1. Li₂TaNbO₆ in R3, lead-on-lithium substitution (site 1 of 2), 1/8 substitution: PBE mean distance from the doped site to its 6 nearest neighbours 2.528 Å, change in volume per atom 13.81 %
2. In₄TeSeS₂ in Cm: rev-vdW-DF2 hole mass (harmonic mean over directions) 0.156 m_e